PBEsol predicts that CeNiAs(11-20) surface in P6₃/mmc, no. 194 (8.1 Å thick layer) (remark: doubtful) has a density of states within about 0.2 eV of the Fermi level of 1.971 states/eV per atom and a spin polarisation near the Fermi level of 68.59 %.